Mobile holes (h⁺) in elpasolite-type (NH4)2NaGaF6 was studied in HSE06 + SOC (remark: The holes are so heavy that they may hop rather than move in bands, which the calculation assumes), where its S at carrier concentration 1e+18 cm⁻³ and T = 600 K equals 898 uV/K, its S at carrier concentration 1e+19 cm⁻³ and T = 600 K equals 699 uV/K, its S at carrier concentration 1e+20 cm⁻³ and T = 600 K equals 501 uV/K and its S at carrier concentration 1e+21 cm⁻³ and T = 600 K equals 303 uV/K. Within r2SCAN + SOC, electrons in BiSbTe3 in P21/m (remark: The undoped crystal's own electrons and holes change the coefficient by 10 μV/K or more up to 10¹⁸ per cm³ at 300 K, up to 10¹⁹ at 600 K and up to 10²⁰ at 900 K, and the second set's often at heavier doping and lower temperature too. Those values hang on the gap, and on giving electrons and holes the same relaxation time. r2SCAN usually makes a gap too narrow. HSE06 gives these bands a gap of 0.33 eV) is found to have a S at carrier concentration 1e+18 cm⁻³ and T = 600 K of -48 uV/K, a S at carrier concentration 1e+19 cm⁻³ and T = 600 K of -129 uV/K, a S at carrier concentration 1e+20 cm⁻³ and T = 600 K of -169 uV/K and a S at carrier concentration 1e+21 cm⁻³ and T = 600 K of -43 uV/K. Conduction-band electrons in C10H14CdN4O4 in P-1, No. 2 was studied in r2SCAN + SOC, where its S at carrier concentration 1e+18 cm⁻³ and T = 600 K equals -742 uV/K, its S at carrier concentration 1e+19 cm⁻³ and T = 600 K equals -543 uV/K, its S at carrier concentration 1e+20 cm⁻³ and T = 600 K equals -344 uV/K and its S at carrier concentration 1e+21 cm⁻³ and T = 600 K equals -145 uV/K. Within r2SCAN + SOC, mobile holes (h⁺) in SrSeO3 in P21/m, No. 11 is found to have a S at carrier concentration 1e+18 cm⁻³ and T = 600 K of 752 uV/K, a S at carrier concentration 1e+19 cm⁻³ and T = 600 K of 554 uV/K, a S at carrier concentration 1e+20 cm⁻³ and T = 600 K of 356 uV/K and a S at carrier concentration 1e+21 cm⁻³ and T = 600 K of 166 uV/K. Within r2SCAN + SOC, mobile holes (h⁺) in In2S5 in Cc, No. 9 is found to have a S at carrier concentration 1e+18 cm⁻³ and T = 600 K of 723 uV/K, a S at carrier concentration 1e+19 cm⁻³ and T = 600 K of 525 uV/K, a S at carrier concentration 1e+20 cm⁻³ and T = 600 K of 327 uV/K and a S at carrier concentration 1e+21 cm⁻³ and T = 600 K of 132 uV/K. Within HSE06 + SOC, conduction-band electrons in C2H3KS3 in P21/c, No. 14 is found to have a S at carrier concentration 1e+18 cm⁻³ and T = 600 K of -746 uV/K, a S at carrier concentration 1e+19 cm⁻³ and T = 600 K of -547 uV/K, a S at carrier concentration 1e+20 cm⁻³ and T = 600 K of -349 uV/K and a S at carrier concentration 1e+21 cm⁻³ and T = 600 K of -146 uV/K. Within r2SCAN + SOC, conduction-band electrons in monazite-type SrSeO4 is found to have a S at carrier concentration 1e+18 cm⁻³ and T = 600 K of -506 uV/K, a S at carrier concentration 1e+19 cm⁻³ and T = 600 K of -310 uV/K and a S at carrier concentration 1e+20 cm⁻³ and T = 600 K of -134 uV/K. Conduction-band electrons in BaSr3Sn2 in Pmc21, No. 26 was studied in HSE06 + SOC, where its S at carrier concentration 1e+18 cm⁻³ and T = 600 K equals -414 uV/K, its S at carrier concentration 1e+19 cm⁻³ and T = 600 K equals -239 uV/K, its S at carrier concentration 1e+20 cm⁻³ and T = 600 K equals -114 uV/K and its S at carrier concentration 1e+21 cm⁻³ and T = 600 K equals -66 uV/K. Holes in AlGeTe3 in P-31m was studied in r2SCAN + SOC (remark: The undoped crystal's own electrons and holes change the coefficient by 10 μV/K or more up to 10¹⁸ per cm³ at 900 K, and the second set's often at heavier doping and lower temperature too. Those values hang on the gap, and on giving electrons and holes the same relaxation time. r2SCAN usually makes a gap too narrow. HSE06 gives these bands a gap of 1.39 eV), where its S at carrier concentration 1e+18 cm⁻³ and T = 600 K equals 607 uV/K, its S at carrier concentration 1e+19 cm⁻³ and T = 600 K equals 412 uV/K, its S at carrier concentration 1e+20 cm⁻³ and T = 600 K equals 244 uV/K and its S at carrier concentration 1e+21 cm⁻³ and T = 600 K equals 128 uV/K. Within HSE06 + SOC, mobile holes (h⁺) in ScAlN2 in Pmc21, No. 26 is found to have a S at carrier concentration 1e+18 cm⁻³ and T = 600 K of 718 uV/K, a S at carrier concentration 1e+19 cm⁻³ and T = 600 K of 520 uV/K, a S at carrier concentration 1e+20 cm⁻³ and T = 600 K of 327 uV/K and a S at carrier concentration 1e+21 cm⁻³ and T = 600 K of 151 uV/K. Mobile holes (h⁺) in Y2Ge2O7 in C2/m, No. 12 was studied in r2SCAN + SOC, where its S at carrier concentration 1e+18 cm⁻³ and T = 600 K equals 800 uV/K, its S at carrier concentration 1e+19 cm⁻³ and T = 600 K equals 602 uV/K, its S at carrier concentration 1e+20 cm⁻³ and T = 600 K equals 404 uV/K and its S at carrier concentration 1e+21 cm⁻³ and T = 600 K equals 211 uV/K. Within r2SCAN + SOC, mobile holes (h⁺) in Y2GeO4(CO3) in P-1, No. 2 (remark: The holes are so heavy that they may hop rather than move in bands, which the calculation assumes) is found to have a S at carrier concentration 1e+18 cm⁻³ and T = 600 K of 778 uV/K, a S at carrier concentration 1e+19 cm⁻³ and T = 600 K of 580 uV/K, a S at carrier concentration 1e+20 cm⁻³ and T = 600 K of 381 uV/K and a S at carrier concentration 1e+21 cm⁻³ and T = 600 K of 176 uV/K.